DFT (PBEsol) gives monoclinic PdCoNi2B4 (space group Pm, No. 6) a crystal density of 8.057 g/cc, a mean NN distance of 1.954 Å, a lattice parameter a of 3.971 Å, a lattice parameter b of 3.001 Å, a unit-cell edge length c of 5.639 Å and a lattice angle β of the conventional cell of 91.09 deg.
DFT (PBEsol) predicts that AlHfTaO6 (space group P42nm) (on the lattice of AlGeTaO6) has a directional harmonic mean hole mass ⟨1/m_h*⟩⁻¹ of 1.842 m_e.
DFT (r2SCAN) gives tetragonal BaZnPb2 (space group I4/mmm, No. 139) (+1% uniaxial strain along [110]) a density of states within about 0.2 eV of the Fermi energy of 0.470 states/eV per atom, an E_strain of 0.163 meV atom⁻¹ and a σ (uniaxial, tension positive) of 0.427 GPa.
optB86b-vdW predicts that rhombohedral La3Se4 (space group R-3m, No. 166) has a density of states within about 0.2 eV of the Fermi energy of 0.354 states/eV per atom.
HLE17 predicts that LaRhZn (space group P-62m) (remark: doubtful: the average over energy may be far from the value at the Fermi level itself, and can even change the other way) has a density of states within about 0.2 eV of the Fermi energy of 0.712 states/eV per atom.
DFT (PBEsol) gives wurtzite-stannite Cu2ZnGeS4 (space group Pmn2_1, No. 31) a directional harmonic mean hole mass ⟨1/m_h*⟩⁻¹ of 0.350 m_e.
SOGGA11-X predicts that cubic Hg4STe3 (space group P-43m, No. 215) (-0.75% biaxial strain in the (001) plane) has a calculated minimum vertical band gap of 1.311 eV.
PBEsol+SOC gives AuCu3-type PuAl3 (remark: not the ground state) a density of states within about 0.2 eV of the Fermi energy of 1.640 states/eV per atom, a largest local spin magnetic moment μ_spin of 4.458 μB and a largest orbital moment magnitude on any atom of 2.385 μB.